* Ga2O3 (amorphous), Ga atom (bonded to 5 O; 3.42 Å from the defect) at interstitial H (charge -1; as a hydroxyl; nearest metals Ga at 2.5 Å, Ga at 2.5 Å, Ga at 2.7 Å, Ga at 2.9 Å and Ga at 3.1 Å): HSE06 on r2SCAN geometries (remark: such values missed their lab check; a learned potential made the glass; metals trap two of the electrons) ⁷¹Ga QCC (C_Q) -15.2 MHz
* amorphous In-Ga-Zn oxide (In:Ga:Zn = 3:2:1), Ga atom (with a share of the trapped electrons; neighbours O at 1.85, 1.89 and 2.02 Å; nearest metal In at 2.63 Å; 1.53 Å from the defect) at an O vacancy (charge 0; the missing O was bonded to 1 In and 2 Ga; nearest metals Ga at 1.5 Å, In at 1.9 Å, Ga at 2.2 Å, Ga at 3.4 Å and Ga at 3.5 Å): HSE06 on r2SCAN geometries (remark: such values missed their lab check; a learned potential made the glass; the sign means little, as η is near 1) ⁷¹Ga QCC (C_Q) 22.6 MHz, quadrupolar asymmetry 1
* indium gallium oxide (amorphous, 1 In per 5 Ga), Ga atom (bonded to 5 O; 2.52 Å from the defect) at interstitial H (charge +1; as a hydroxyl; nearest metals Ga at 2.4 Å, Ga at 2.5 Å, Ga at 2.9 Å, In at 3.0 Å and Ga at 3.1 Å): HSE06 on r2SCAN geometries (remark: such values missed their lab check; a learned potential made the glass; includes a lasting rearrangement of the glass) ⁷¹Ga QCC (C_Q) 23.0 MHz
* a-In–Ga–Zn–O with cation ratio In:Ga:Zn = 1:3:2, Ga atom (bonded to 4 O; 2.80 Å from the defect) at an O vacancy holding two H (charge +2; as one H on metal and a hydroxyl; the missing O was bonded to 2 Ga and 2 Zn; nearest metals Zn at 1.5 Å, Ga at 1.9 Å, Zn at 2.2 Å, Ga at 2.3 Å and Ga at 3.3 Å): LAK on r2SCAN geometries (remark: such values missed their lab check; a learned potential made the glass; the sign means little, as η is near 1) ⁷¹Ga QCC (C_Q) 16.9 MHz
* amorphous Ga-Zn oxide (Ga:Zn = 5:1), Ga atom (bonded to 4 O at 1.85 to 1.95 Å), defect-free, quenched sample 5: r2SCAN (remark: such values missed their lab check; a learned potential made the glass) ⁷¹Ga QCC (C_Q) 29.4 MHz, quadrupolar asymmetry 0.55
* amorphous InGaZnO4 with a low mass density of 4.75 g cm⁻³, Ga atom (bonded to 5 O; to 4 O without the defect; 2.41 Å from the defect) at interstitial H (charge +1; as a hydroxyl; nearest metals Ga at 2.4 Å, Zn at 2.6 Å, In at 2.7 Å, Ga at 3.2 Å and Zn at 3.3 Å): HSE06 on r2SCAN geometries (remark: such values missed their lab check; a learned potential made the glass; includes a lasting rearrangement of the glass) ⁷¹Ga QCC (C_Q) -30.8 MHz
* indium gallium oxide (amorphous, 1 In per 2 Ga), Ga atom (bonded to 5 O; 3.36 Å from the defect) at an O vacancy holding one H (charge +1; as H on metal; the missing O was bonded to 1 In and 3 Ga; nearest metals Ga at 1.9 Å, Ga at 1.9 Å, Ga at 2.2 Å, In at 2.3 Å and Ga at 3.4 Å): r2SCAN (remark: such values missed their lab check; a learned potential made the glass) ⁷¹Ga QCC (C_Q) 14.6 MHz, quadrupolar asymmetry 0.68
* gallium zinc oxide (amorphous, 1 Ga per 2 Zn), Ga atom (bonded to 4 O; 3.44 Å from the defect) at an O vacancy (charge 0; the missing O was bonded to 2 Ga and 1 Zn; nearest metals Zn at 1.5 Å, Ga at 1.9 Å, Ga at 2.4 Å, Zn at 3.2 Å and Zn at 3.4 Å): LAK on r2SCAN geometries (remark: such values missed their lab check; a learned potential made the glass; the sign means little, as η is near 1) ⁷¹Ga QCC (C_Q) 7.9 MHz
* amorphous Ga-Zn oxide (Ga:Zn = 2:1), Ga atom (bonded to 5 O; 3.29 Å from the defect) at an O vacancy holding two H (charge +2; as one H on metal and a hydroxyl; the missing O was bonded to 2 Ga and 1 Zn; nearest metals Ga at 1.7 Å, Zn at 2.0 Å, Ga at 2.5 Å, Zn at 2.9 Å and Ga at 3.1 Å): LAK on r2SCAN geometries (remark: such values missed their lab check; a learned potential made the glass; includes a lasting rearrangement of the glass) ⁷¹Ga QCC (C_Q) 15.8 MHz
* amorphous Ga-Zn oxide (Ga:Zn = 1:1), Ga atom (neighbours O at 1.83, 1.88 and 1.90 Å; H at 1.56 Å; nearest metal Zn at 3.03 Å; 1.56 Å from the defect) at interstitial H (charge -1; as H on metal; nearest metals Ga at 1.6 Å, Zn at 2.1 Å, Ga at 2.9 Å, Zn at 3.0 Å and Zn at 3.3 Å): r2SCAN (remark: such values missed their lab check; a learned potential made the glass; usually not the lowest form at this charge) ⁷¹Ga QCC (C_Q) -20.8 MHz, quadrupolar asymmetry 0.38
* a-In–Ga–Zn–O with cation ratio In:Ga:Zn = 2:3:1, Ga atom (neighbours O at 1.76, 1.76 and 1.79 Å; nearest metal Zn at 2.90 Å; 2.37 Å from the defect) at an O vacancy (charge +2; the missing O was bonded to 2 In and 2 Ga; nearest metals Ga at 2.4 Å, In at 2.5 Å, Ga at 2.6 Å, In at 2.9 Å and In at 3.6 Å): r2SCAN (remark: such values missed their lab check; a learned potential made the glass) ⁷¹Ga QCC (C_Q) 65.1 MHz, quadrupolar asymmetry 0.06
* a-In–Ga–Zn–O with cation ratio In:Ga:Zn = 1:4:1, Ga atom (bonded to 5 O; 3.78 Å from the defect) at an O vacancy holding one H (charge -1; as H on metal; the missing O was bonded to 1 In, 1 Ga and 1 Zn; nearest metals Ga at 1.7 Å, In at 2.0 Å, Zn at 2.2 Å, Ga at 3.2 Å and Ga at 3.7 Å): LAK on r2SCAN geometries (remark: such values missed their lab check; a learned potential made the glass; metals trap two of the electrons, and in HSE06 such forms are almost never as stable as charge +1) ⁷¹Ga QCC (C_Q) 10.8 MHz
* indium gallium oxide (amorphous, 2 In per 1 Ga), Ga atom (bonded to 5 O at 1.88 to 2.05 Å), defect-free, quenched sample 7: r2SCAN (remark: such values missed their lab check; a learned potential made the glass) ⁷¹Ga QCC (C_Q) -13.4 MHz, quadrupolar asymmetry 0.83
* a-In–Ga–Zn–O with cation ratio In:Ga:Zn = 1:1:4, Ga atom (bonded to 4 O; 2.61 Å from the defect) at interstitial H (charge -1; as a hydroxyl; nearest metals Ga at 2.4 Å, Ga at 2.6 Å, Ga at 2.6 Å, Zn at 2.7 Å and Zn at 2.8 Å): HSE06 on r2SCAN geometries (remark: such values missed their lab check; a learned potential made the glass; it may ionize in a larger cell; metals trap two of the electrons, and in HSE06 such forms are almost never as stable as charge +1; includes a lasting rearrangement of the glass; the sign means little, as η is near 1) ⁷¹Ga QCC (C_Q) 10.2 MHz
* a-In–Ga–Zn–O with cation ratio In:Ga:Zn = 1:2:1, Ga atom (bonded to 4 O at 1.81 to 1.94 Å), defect-free, quenched sample 6: HSE06 on r2SCAN geometries (remark: such values missed their lab check; a learned potential made the glass) ⁷¹Ga QCC (C_Q) 18.9 MHz
* indium gallium oxide (amorphous, 1 In per 1 Ga), Ga atom (bonded to 4 O; to 5 O without the defect; 3.49 Å from the defect) at interstitial H (charge -1; as a hydroxyl; nearest metals Ga at 2.6 Å, In at 2.6 Å, In at 2.6 Å, Ga at 3.1 Å and In at 3.2 Å): LAK on r2SCAN geometries (remark: such values missed their lab check; a learned potential made the glass; it may ionize in a larger cell; metals trap two of the electrons, and in HSE06 such forms are almost never as stable as charge +1; includes a lasting rearrangement of the glass) ⁷¹Ga QCC (C_Q) -21.6 MHz